Within LAK on r2SCAN geometries, InAlP2 (P-4m2) at a substitutional Zn doping level of 1.4×10²¹/cm³ (12.5% of In positions) (ordered alloy, periodic dopants in charge state q = 0, undoped lattice parameters from r2SCAN, w/o SOC) (remark: the same calculation in HSE06 missed its lab check) is found to have an optical (conductivity) effective mass of holes of 0.735 m0 and a Drude plasma frequency of 1.60 eV.
Within TASK on r2SCAN geometries, GaAlAs2 (P-4m2) at a substitutional Cd doping level of 1.4×10²¹/cm³ (12.5% of Al positions) (ordered alloy, periodic dopants in charge state q = 0, undoped lattice parameters from r2SCAN, w/o SOC) (remark: the same calculation in HSE06 missed its lab check; the mass is rough, as the band is strongly mixed) is found to have an optical (conductivity) effective mass of holes of 0.528 m0 and a Drude plasma frequency of 1.89 eV.
Within TASK on r2SCAN+rVV10 geometries, γ-InSe (R3m) with P on 2% of the Se sites (3.4×10²⁰ cm⁻³) (bulk layered crystal, periodic array of neutral dopants, site beside 3 In (in its layer's lower half, along z), at the undoped r2SCAN+rVV10 lattice, site symmetry 3m, no spin-orbit coupling) (remark: the same calculation in HSE06 missed its lab check; another form is close in energy, and other methods may prefer it; the mass is rough, as the band is strongly mixed) is found to have an optical (conductivity) effective mass of holes of 0.548 m0 and a Drude plasma frequency of 0.925 eV.
SiGe (space group F-43m) doped with 7.3×10²⁰ cm⁻³ Be occupying 3.12% of the Si sublattice (ordered alloy, periodic dopants in charge state q = 0, undoped lattice parameters from r2SCAN, w/o SOC) was studied in TASK on r2SCAN geometries (remark: the same calculation in HSE06 missed its lab check), where its optical (conductivity) effective mass of holes equals 0.327 m0 and its Drude plasma frequency equals 2.48 eV.
1.56 at.% Mg-substituted Ge (Fd-3m, impurity density 6.8×10²⁰ cm⁻³) (neutral dopants in a periodic supercell, undoped r2SCAN lattice parameters, without SOC, CBM taken at L) was studied in TASK on r2SCAN geometries (remark: the same calculation in HSE06 missed its lab check; the band is ill-defined at some k-points; the mass is rough, as the band is strongly mixed), where its optical (conductivity) effective mass of holes equals 0.344 m0 and its Drude plasma frequency equals 2.34 eV.
Within r2SCAN, AlAs (F-43m) with Be on 3.12% of the Al sites (6.8×10²⁰ cm⁻³) (periodic array of neutral dopants, at the undoped r2SCAN lattice, no spin-orbit coupling) (remark: the same calculation in HSE06 missed its lab check) is found to have an optical (conductivity) effective mass of holes of 0.552 m0 and a Drude plasma frequency of 1.31 eV.
AlSb (F-43m) with 6.25% of the Al atoms replaced by Be (1.1×10²¹ cm⁻³) (periodic impurity array (q = 0), undoped r2SCAN+rVV10 latt. params., w/o SOC) was studied in r2SCAN (remark: the same calculation in HSE06 missed its lab check), where its optical (conductivity) effective mass of holes equals 0.440 m0 and its Drude plasma frequency equals 1.83 eV.
Within r2SCAN, BAs (F-43m) with Mg on 1.56% of the B sites (5.7×10²⁰ cm⁻³) (periodic array of neutral dopants, at the undoped r2SCAN lattice, no spin-orbit coupling) (remark: the same calculation in HSE06 missed its lab check; the mass is rough, as the band is strongly mixed) is found to have an optical (conductivity) effective mass of holes of 0.410 m0 and a Drude plasma frequency of 1.39 eV.
SiGe (F-43m) with Zn on 3.12% of the Si sites (7.3×10²⁰ cm⁻³) (ordered alloy, periodic array of neutral dopants, at the undoped r2SCAN lattice, no spin-orbit coupling) was studied in r2SCAN (remark: the same calculation in HSE06 missed its lab check; the band is ill-defined at some k-points; the mass is rough, as the band is strongly mixed), where its optical (conductivity) effective mass of holes equals 0.364 m0 and its Drude plasma frequency equals 2.36 eV.